Calculated properties

formula & space group & theory & result \\
\hline
trigonal ZnTaNbO6 & P-31c & r2SCAN meta-GGA & average partial charge on zinc by Bader partitioning 1.46 e; average partial charge on tantalum by Bader partitioning 2.98 e; average partial charge on niobium by Bader partitioning 2.85 e; average partial charge on oxygen by Bader partitioning -1.21 e \\
cubic NaBa4Re3O12 & Im-3m & r2SCAN meta-GGA & average partial charge on sodium by Bader partitioning 0.87 e; average partial charge on barium by Bader partitioning 1.60 e; average partial charge on rhenium by Bader partitioning 2.48 e; average partial charge on oxygen by Bader partitioning -1.23 e \\
orthorhombic Ba3Mg4Zn4 & Immm & r2SCAN meta-GGA & average partial charge on barium by Bader partitioning 1.05 e; average partial charge on magnesium by Bader partitioning 1.06 e; average partial charge on zinc by Bader partitioning -1.85 e \\
Sc5Al & P4/mmm & r2SCAN meta-GGA & average partial charge on aluminum by Bader partitioning -1.71 e \\
monoclinic RhPdGe2 & P21/m & r2SCAN meta-GGA & average partial charge on rhodium by Bader partitioning -0.45 e; average partial charge on palladium by Bader partitioning -0.34 e; average partial charge on germanium by Bader partitioning 0.40 e \\
Ti4W2Ge5 & Ibam & r2SCAN meta-GGA & average partial charge on titanium by Bader partitioning 1.25 e; average partial charge on tungsten by Bader partitioning 0.15 e; average partial charge on germanium by Bader partitioning -1.06 e \\
tetragonal La2IrPd3Ge4 & P4mm & r2SCAN meta-GGA & average partial charge on lanthanum by Bader partitioning 1.62 e; average partial charge on iridium by Bader partitioning -1.26 e; average partial charge on palladium by Bader partitioning -0.70 e; average partial charge on germanium by Bader partitioning 0.03 e \\
Mn2Cu4InSn & R-3m & r2SCAN meta-GGA & average partial charge on manganese by Bader partitioning 0.64 e; average partial charge on copper by Bader partitioning -0.36 e; average partial charge on indium by Bader partitioning 0.15 e; average partial charge on tin by Bader partitioning 0.00 e \\